compound; symmetry; system; method; remark; result
Si(100)-p(2×2) (clean, buckled dimers); -; "C atom (in C2H5S; bonded to 2 H, C and S) of reacted EtSH (split into C2H5S (on Si) and H (on Si)), adsorption density 0.85 nm⁻²"; r2SCAN on r2SCAN+rVV10 geometries; other products may be lower; "Bader charge of C (ground state) -0.06 e; Bader charge of C (with the core hole, counting its charge) -1.06 e; adsorbate's gain of Bader electrons with the core hole (which overstates the charge transfer) 0.25"
perovskite SrTiO3 with 7 Sn for Ti in 8 formula units; -; one quasi-random cell, stress-free, space group P-1, pseudocubic axes a ≤ b ≤ c, single domain at 0 K and fixed strain; r2SCAN+rVV10 with PBEsol's Born charges and ε∞; "this method missed its lab check; omits the quantum motion that keeps real SrTiO3 non-polar"; "mean static permittivity 20.5; static permittivity along a 20.6; static permittivity along b 20.8; static permittivity along c 20.2"
C at the Σ11 (113)[1-10] symmetric tilt grain boundary in fcc Ir; -; 1.17 solute atoms per nm²; RPBE; the same calculation in r2SCAN missed its lab check; segregation energy from its most stable site in bulk Ir (negative if bound) (most stable site) -0.50 eV
a-Al₂O₃ (7.2 F/nm²); -; "surface Al atom (bonded to F and 2 O, and to Cl of the adsorbate; 1.0 Å below the adsorbate-free surface's top heavy atom) beside intact adsorbed TaCl5, adsorption density 0.90 nm⁻²"; HSE06 ΔSCF on r2SCAN+rVV10 geometries; "its lab check passed, but had no case like this; one small patch, and a learned potential made the glass; the surface is metastable, as it has a lower form; its calibration, in a metal, may not carry over; a bond of the surface opens"; core-level Al 2p3/2 binding energy (from the vacuum level of the adsorbate-free surface, calibrated to one measured line) 80.91 eV
amorphous oxide of In and Ga in the atomic ratio 1:1; -; O atom (neighbours In at 2.07 Å (which has 5 O), In at 2.07 Å (6 O), In at 2.08 Å (6 O)), defect-free quenched configuration #2, spectral broadening 1 eV, measured ZnO peak used as the energy calibration standard; r2SCAN with half a core hole; "such values missed their lab check; a learned potential made the glass"; "onset of the O K-edge absorption (where the cross-section reaches 0.25 Mb) 531.26 eV; centroid of the O K-edge absorption (over 528 to 548 eV) 538.48 eV; peak energy of the O K-edge absorption (1st of 2 peaks) 532.8 eV; peak energy of the O K-edge absorption (2nd of 2 peaks) 539.4 eV"
beta-trisilicon tetranitride; -; interstitial gold, global-minimum configuration found for each charge state; DFT-HSE06; not checked against measurements; "relaxation volume (charge -1, Fermi level at the valence band top) 5.1 Å³; relaxation volume (charge -1, Fermi level at the conduction band bottom) 2.9 Å³; slope of the formation energy with tensile biaxial strain in the (001) plane (charge -1, Fermi level at the valence band top) -147 meV/%; slope of the formation energy with tensile strain under uniaxial stress along [100] (charge -1, Fermi level at the valence band top) -42 meV/%"
a parallel bilayer of MoSe2 in AbA AbA stacking; -; at +4% biaxial strain, sites lettered from the bottom, anions in capitals; rev-vdW-DF2; "not checked against measurements; sensitive to the choice of valence shells"; "energy relative to AbA BcB stacking 90.58 meV per unit cell; interlayer spacing between the facing atomic planes 3.777 Å"
RuO₄ adsorbed on hydroxylated monoclinic HfO₂(1̄11), with 2.3 terminal OH, 2.3 bridging OH and 2.3 H₂O per nm²; -; adsorbed as the whole molecule, 0.76 per square nanometre; r2SCAN+rVV10; a bond of the surface opens; "shortest bond from adsorbate Ru to surface O 2.19 Å; shortest bond from adsorbate O to surface Hf 2.19 Å; shortest hydrogen bond (O-H···O, from the surface's H to the acceptor) 1.84 Å; largest change in Ru-O bond length on adsorption 0.124 Å"
a-In–Ga–Zn–O with cation ratio In:Ga:Zn = 2:2:1; -; O atom (neighbours Zn at 2.05 Å (which has 4 O), In at 2.14 Å (6 O), In at 2.15 Å (5 O), In at 2.18 Å (6 O)), defect-free, melt-quenched sample 8; r2SCAN ΔSCF; "not checked against measurements; a learned potential made the glass"; core-level O 1s binding-energy shift (relative to its element's mean in the defect-free film) -0.15 eV
amorphous In-Ga-Zn oxide (In:Ga:Zn = 1:3:2); -; "O atom (of those within 4 Å) whose 1s level changes most at an O vacancy holding one H (charge -1; with two electrons trapped on metals)"; HSE06 ΔSCF on r2SCAN geometries; "not checked against measurements; a learned potential made the glass; without the cell's charged background, about 0.2 eV higher per unit of positive charge; some sites may ionize in a larger cell; some sites aren't minima in HSE06; some sites include a lasting rearrangement of the glass; most sites are probably less stable than at charge +1"; "core-level O 1s binding-energy shift (relative to its element's mean in the defect-free film, mean over 17 sites) -0.33 eV; core-level O 1s binding-energy shift (relative to its element's mean in the defect-free film, lowest of 17 sites) -1.21 eV; core-level O 1s binding-energy shift (relative to its element's mean in the defect-free film, highest of 17 sites) 0.41 eV"
Ge-doped layered hexagonal Al₀.₆₇Sc₀.₃₃N with charge-compensating cation vacancies (Ge on 18.8%, vacancies on 6.25% of cation sites), layers held flat; -; fully relaxed Al₂₀Sc₁₆Ge₉N₄₈ supercell, one special quasi-random structure; DFT (LDA); the same calculation in HSE06 missed its lab check; calculated band gap (counting any defect levels) 1.89 eV
α-quartz silicon(IV) oxide; -; arsenic–vacancy complex (As_Si–V_O), total spin moment of 1 μB in the +2 charge state and 0 μB in the +1 charge state, with a metastable structure in the +1 charge state; DFT-r2SCAN; "it has rearranged away from the named sites; an unsure charge correction; such values missed their lab check"; "effective phonon energy (charge +2, along the +2/+1 configuration coordinate) 30 meV; relaxation energy (charge +1, from the geometry of charge +2) 1.25 eV; Huang Rhys factor (charge +1, from the geometry of charge +2) 30; effective phonon energy (charge +1, along the +2/+1 configuration coordinate) 33 meV; emission width at 0 K (electron capture at charge +2) 0.64 eV"
a-In–Ga–Zn–O with cation ratio In:Ga:Zn = 3:1:1; -; O atom (bonded to 2 In and 1 Ga at 1.84 to 2.15 Å) (the higher in coupling of 2 such), defect-free, melt-quenched sample 2; HSE06 on r2SCAN geometries; "such values missed their lab check; a learned potential made the glass"; quadrupole coupling C_Q of ¹⁷O 4.40 MHz
polar orthorhombic (Pca21) HfO2 with Cr on 6.25% of the cation sites and compensating vacancies on 1.56% of the O sites; -; stress-free, one quasi-random Hf30Cr2O63 cell, single domain, axis 1 the long one and 3 along the polarization as counted from fluorite; DFT-r2SCAN; not checked against measurements; "piezoelectric constant d33 -2.3 pm/V; piezoelectric constant d31 -3.4 pm/V; piezoelectric constant d32 -1.3 pm/V; piezoelectric constant d15 -4.1 pm/V; piezoelectric constant d24 5.4 pm/V; piezoelectric constant d33,f of a clamped film (along c) -3.59 pm/V"
gas-phase reaction SnCl3(OtBu) → SnCl2(OtBu) + Cl; -; -; a collision-limit estimate on ωB97M-V//PBE0-D3(BJ); not checked against measurements; "log10 of an upper bound on the high-pressure rate constant in s⁻¹ (200 °C) -22.0; log10 of an upper bound on the high-pressure rate constant in s⁻¹ (300 °C) -15.2; log10 of an upper bound on the high-pressure rate constant in s⁻¹ (400 °C) -10.4"
F on O's site in amorphous In-Ga-Zn oxide (In:Ga:Zn = 2:1:2); -; at an O site originally bonded to Zn at 1.88 Å, Ga at 2.07 Å, In at 2.16 Å, In at 2.34 Å, Fermi level at the conduction band minimum, against ½F2 and ½O2; DFT-r2SCAN; "a learned potential made the glass; not checked against measurements; one site in one model; in a larger cell the conduction band may take its electrons"; formation energy (charge -1) 0.52 eV
amorphous In-Ga-Zn oxide (In:Ga:Zn = 1:1:2); -; "O atom (bonded to 1 Ga and 2 Zn; to 1 Ga and 3 Zn without the defect; 1.61 Å from the defect) at interstitial H (charge +1; as a hydroxyl; nearest metals Zn at 2.2 Å, Zn at 2.4 Å, Zn at 2.5 Å, Ga at 2.5 Å and In at 2.7 Å)"; DFT-r2SCAN; "not checked against measurements; a learned potential made the glass; without the cell's charged background, about 0.2 eV higher per unit of positive charge; with the core hole its sign may differ"; "initial-state O 1s binding-energy shift (relative to its element's mean in the defect-free film) 0.19 eV; initial-state O 1s binding-energy shift (relative to the same atom without the defect) -0.13 eV"
the reaction CH2C(CH)CH2* + O* → CH2C(C)CH2* + OH* on Mo(111); -; -; r2SCAN+rVV10//rev-vdW-DF2; not checked against measurements; reaction energy (each species adsorbed separately) 0.08 eV
InGaZnO₄ in a low-density amorphous state at 5.53 g/cm³; -; "O atom (bonded to 1 In, 1 Ga and 2 Zn; 2.49 Å from the defect) at an O vacancy holding two H (charge 0; as two H on metals; the missing O was bonded to 2 In, 1 Ga and 1 Zn; nearest metals Ga at 1.7 Å, Zn at 2.1 Å, In at 2.5 Å, In at 2.8 Å and Ga at 2.9 Å)"; HSE06 on r2SCAN geometries; "such values missed their lab check; a learned potential made the glass"; quadrupole coupling C_Q of ¹⁷O 1.68 MHz
a free-standing (111) film of 5 cation layers cut from polar orthorhombic (Pca21) Hf0.5Zr0.5O2; -; polar axis c, Hf and Zr in alternate planes, with 1 × (O²⁻ added on the positive face and O²⁻ taken off on the negative face) per 45 Å² cell; PBEsol on r2SCAN+rVV10 geometries; not checked against measurements; energy of the crystal that it was cut from relative to the bulk monoclinic (P21/c) phase 55.2 meV per cation
trigonally bonded (sp²) a-BN; -; one HF molecule, at rest in the lowest-energy site of one cell, centered 2.66 Å from the nearest atom of the pristine glass, shortest contact H–N 1.68 Å; r2SCAN+rVV10; "the glass is a bond-switching model; for the intact gas, which may also react with the glass"; "harmonic wavenumber of the guest with the glass held still (highest mode) 3000 cm-1; harmonic wavenumber of the guest with the glass held still (2nd highest mode) 940 cm-1; harmonic wavenumber of the guest with the glass held still (3rd highest mode) 880 cm-1; harmonic wavenumber of the guest with the glass held still (4th highest mode) 200 cm-1; harmonic wavenumber of the guest with the glass held still (5th highest mode) 110 cm-1; harmonic wavenumber of the guest with the glass held still (6th highest mode) 50 cm-1"
Na + Ar system (two neutral atoms in free space); -; lowest-lying state found, measured from the free-atom dissociation limit; scalar-relativistic r2SCAN; not checked against measurements; "interaction energy (0.9 Å apart) 80.30 eV; interaction energy (1 Å apart) 57.37 eV; interaction energy (1.1 Å apart) 41.90 eV; interaction energy (1.2 Å apart) 30.38 eV; interaction energy (1.3 Å apart) 21.58 eV; interaction energy (1.4 Å apart) 15.05 eV"
RhI₃* dissociation to RhI₂* + I* on the RhAl(110) surface exposing both Al and Rh; -; -; rev-vdW-DF2; -; "Rh-I distance in the transition state (breaking bond) 3.27 Å; magnitude of the transition state's imaginary frequency (rigid slab) 35 cm-1; net Bader charge on the adsorbate in the transition state -1.48 e; zero-point correction to the forward barrier 0.00 eV"
gas-phase DEA reaction H₂CS + e⁻ → HCS⁻ + H; -; -; r2SCAN-D4//ωB97X-D3(BJ); not checked against measurements; thermochemical threshold energy at 0 K 3.01 eV
a-In–Ga–Zn–O with cation ratio In:Ga:Zn = 4:2:3; -; "O atom (bonded to 2 In and 1 Ga; 3.29 Å from the defect) at interstitial H (charge -1; as H on metal; nearest metals In at 2.0 Å, In at 2.0 Å, In at 2.3 Å, Zn at 3.0 Å and Zn at 3.0 Å)"; LAK on r2SCAN geometries; "such values missed their lab check; a learned potential made the glass; usually not the lowest form at this charge; includes a lasting rearrangement of the glass"; quadrupole coupling C_Q of ¹⁷O 3.68 MHz
CoLaSi₃; I4mm; relaxed using the r2SCAN functional; LAK + Boltzmann transport with a constant mean free path; the same calculation in r2SCAN missed its lab check; "apparent carrier density from the size of the mean Hall coefficient at 295 K 6.55 ×10²² cm⁻³; Hall mobility at 295 K per nm of mean free path 0.529 cm²/(V s)"
monoclinic gallium sesquioxide; -; hydrogen incorporated on the oxygen sublattice, threefold-coordinated O site (two tetrahedral Ga neighbors), +1 charge state; DFT-PBEsol; -; "distance from H to Ga (the 2 nearest Ga) 1.74 Å; stretching force constant between H and Ga (the 2 nearest Ga) 2.6 eV/Å²; distance from H to Ga (the 3rd nearest Ga) 2.45 Å; stretching force constant between H and Ga (the 3rd nearest Ga) -0.7 eV/Å²"
polar orthorhombic (Pca21) ZrO2 with Yb on 6.25% of the cation sites and compensating vacancies on 1.56% of the O sites; -; stress-free, one quasi-random Zr30Yb2O63 cell, uniform polarization reversal with the polar and spacer layers swapping roles; DFT (LDA); "the same calculation in r2SCAN+rVV10 missed its lab check; real films switch at far lower fields"; "intrinsic coercive field from the path's steepest slope (forward) 9.3 MV/cm; intrinsic coercive field from the path's steepest slope (backward) 7.9 MV/cm"
hexagonal gallium mononitride; -; rhenium incorporated on the gallium sublattice, global-minimum configuration found for each charge state; DFT-HSE06; not checked against measurements; "transition level above valence band (+2/+1) 2.01 eV; pressure coefficient of the transition level's height above the valence band (+2/+1) -9 meV/GPa; pressure coefficient of the transition level's depth below the conduction band (+2/+1) 47 meV/GPa"
the aqueous equilibrium [In(SO4)(H2O)5]⁺ + SO4²⁻ ⇌ [In(SO4)2(H2O)4]⁻ + H2O; -; ligand, in any protonation state: sulfate; PBE0-D3(BJ)/SMD//B3LYP-D4 with no outer waters; "the same calculation in ωB97M-V/SMD missed its lab check; the method's mean absolute error on like measurements is 8.8 log units"; log10 of the binding constant at 25 °C 13.8
La on Hf's site in a stack of monoclinic HfO2(010) between TiN(001) electrodes with 7.5 more O per nm²; -; 3.0 Å from the electrode's outer plane at interface 1, in the monoclinic HfO2, at a site bonded to 7 O, 9.4×10¹³ per cm²; DFT-PBEsol; "one site in one model; includes another atom's leaving its site; includes a wider rearrangement of the stack; not checked against measurements"; formation energy at the electrode's Fermi level (against double hcp La and hcp Hf) 1.59 eV
amorphous In-Ga-Zn oxide (In:Ga:Zn = 2:1:1); -; "O atom (bonded to 3 In; 3.14 Å from the defect) at an O vacancy holding one H (charge -1; as H on metal; the missing O was bonded to 3 In and 1 Zn; nearest metals Ga at 1.6 Å, In at 1.7 Å, In at 2.4 Å, Zn at 3.0 Å and In at 3.6 Å)"; DFT-r2SCAN; "such values missed their lab check; a learned potential made the glass; metals trap two of the electrons, and in HSE06 such forms are almost never as stable as charge +1"; "quadrupole coupling C_Q of ¹⁷O 3.99 MHz; field-gradient asymmetry η 0.53"